DFT results

Compound	Space group	Functional	Calculated minimum direct band gap [eV]	Calculated E_g^SOC [eV]
CaRbAs	P4/nmm	HSE06	2.22	2.01